According to r2SCAN, the (101̄1) facet of Pd₃La₇ in P6₃mc (La (out of 3 La) termination above LaPd₂ and, on the other side, Pd termination above 2 La (out of 3 La) and 2 La) has a mean surface energy of 0.91 J/m² and a mean tensile surface stress averaged over directions of 0.6 N/m.
At the r2SCAN level, the (011) facet of Zn₅PdY₆ in Immm (Y termination above Zn and Y and, on the other side, Zn termination above Y and Zn) shows a mean surface energy of 1.36 J/m² and a mean tensile surface stress averaged over directions of 1.0 N/m.
According to r2SCAN, the (100) surface of LiMg2Tl in Fm-3m (ending in LiTl over 2 Mg and, on the other side, ending in 2 Mg over LiTl) has a mean surface energy of 0.73 J/m² and a mean tensile surface stress averaged over directions of 1.6 N/m.
According to r2SCAN, the (101̄0) facet of CoTiGe in P6̄2m (Co termination above Ge and, on the other side, CoTiGe termination above Co) has a mean surface energy of 2.33 J/m² and a mean tensile surface stress averaged over directions of 2.3 N/m.
At the r2SCAN level, the (001) surface of Mg2CrIr5B2 in P4/mbm (ending in Mg0.5CrB0.5 (out of Mg2CrB2) over 5 Ir and, on the other side, ending in Mg1.5B1.5 (out of Mg2CrB2) over 5 Ir) shows a mean surface energy of 2.78 J/m² and a mean tensile surface stress averaged over directions of 2.2 N/m.
According to r2SCAN, the (100) facet of Ga₄Ca₃Ge₂ in C2/m (Ca termination above Ga and, on the other side, Ge termination above Ga) has a mean surface energy of 0.95 J/m² and a mean tensile surface stress averaged over directions of 0.1 N/m.
At the r2SCAN level, the (001) facet of ZnAg₂Sr₅ in I4/mcm (Zn termination above 2 Sr and, on the other side, 2 Sr termination above SrAg₂) shows a mean surface energy of 0.47 J/m² and a mean tensile surface stress averaged over directions of -0.3 N/m.
According to r2SCAN, the (110) facet of Ga₄Ca in C2/m (Ca termination above Ga and, on the other side, Ga termination above Ga and Ga) has a mean surface energy of 0.82 J/m² and a mean tensile surface stress averaged over directions of 1.0 N/m.